DFT results

Within LDA, hexagonal NbWCo$_6$ (space group P$\bar{6}$m2) (spin polarisation off) (remark: doubtful: it includes the strain energy of another functional's geometry) is found to have an energy relative to the ferromagnetically initialized state of -4.65 meV per Co atom.
L11 CoPt (spin polarisation off) was studied in RPBE (remark: doubtful: it includes the strain energy of another functional's geometry), where its energy relative to the ferromagnetically initialized state equals 433.1 meV per Co atom.
rhombohedral Co$_3$Zn$_2$ (space group R$\bar{3}$m) (spin polarisation off) was studied in PBE (remark: doubtful), where its energy relative to the ferromagnetically initialized state equals 137.2 meV per Co atom.
orthorhombic CoZrH$_3$ (space group Cmcm) (spin polarisation off) was studied in MS2 (remark: doubtful: it includes the strain energy of another functional's geometry), where its energy relative to the ferromagnetically initialized state equals 179.1 meV per Co atom.
Within LAK, Ta3NbCo8 (space group R3m) (no spin) (remark: doubtful: it includes the strain energy of another functional's geometry) is found to have an energy relative to the ferromagnetically initialized state of 275.5 meV per Co atom.
cubic WCo$_2$Al (space group Fm$\bar{3}$m) (AFM, alternating (001) planes) was studied in LDA (remark: doubtful: it includes the strain energy of another functional's geometry), where its energy relative to the ferromagnetically initialized state equals -8.69 meV per Co atom.
clinopyroxene CaCoSi$_2$O$_6$ (spin polarisation off) was studied in LAK (remark: doubtful: it includes the strain energy of another functional's geometry), where its energy relative to the ferromagnetically initialized state equals 1434 meV per Co atom.
Within r2SCAN, cubic Co$_2$Si (dicobalt silicide) (space group Fm$\bar{3}$m) (AFM, alternating (110) planes) (remark: doubtful: it includes the strain energy of another functional's geometry) is found to have an energy relative to the ferromagnetically initialized state of 5.97 meV per Co atom.
Within PBEsol, cubic Co (cobalt metal) (space group Fm$\bar{3}$m) (AFM, alternating (111) planes) (remark: doubtful) is found to have an energy relative to the ferromagnetically initialized state of 126.7 meV per Co atom.
CoAg (space group P-6m2) (no spin) was studied in SCAN, where its energy relative to the ferromagnetically initialized state equals 895.5 meV per Co atom.
hexagonal Pd$_3$Co$_3$GeSi$_2$ (space group P$\bar{6}$) (spin polarisation off) was studied in r2SCAN (remark: doubtful: it includes the strain energy of another functional's geometry), where its energy relative to the ferromagnetically initialized state equals 218.2 meV per Co atom.
rhombohedral CoCO$_3$ (cobaltous carbonate) (space group R$\bar{3}$c) (spin polarisation off) was studied in LDA, where its energy relative to the ferromagnetically initialized state equals 168.6 meV per Co atom.
tetragonal CoAgAl$_2$ (space group P4/mmm) (spin polarisation off) was studied in LDA (remark: doubtful: it includes the strain energy of another functional's geometry), where its energy relative to the ferromagnetically initialized state equals 1.99 meV per Co atom.
rhombohedral Sr$_3$MgCoO$_6$ (space group R$\bar{3}$c) (AFM, alternating (0001) planes) was studied in PBE+U (remark: doubtful: it includes the strain energy of another functional's geometry), where its energy relative to the ferromagnetically initialized state equals -47.26 meV per Co atom.
rhombohedral CoAg$_2$Al$_2$ (space group R$\bar{3}$m) (AFM, alternating (11$\bar{2}$0) planes) was studied in WC (remark: doubtful: it includes the strain energy of another functional's geometry), where its energy relative to the ferromagnetically initialized state equals 17.54 meV per Co atom.
cubic TaWCo$_4$ (space group F$\bar{4}$3m) (spin polarisation off) was studied in PBEsol (remark: doubtful: it includes the strain energy of another functional's geometry), where its energy relative to the ferromagnetically initialized state equals 0.95 meV per Co atom.